Simulation summary

- gaseous Hf(OEt)3, name: triethoxohafnium: r²SCAN-D4//ωB97X-D3(BJ) (remark: not checked against measurements) vertical ionization potential 6.22 eV, adiabatic ionization energy 5.83 eV, electron affinity (vertical) 0.19 eV, adiabatic electron affinity 0.22 eV, vertical detachment energy (VDE) of the anion 0.28 eV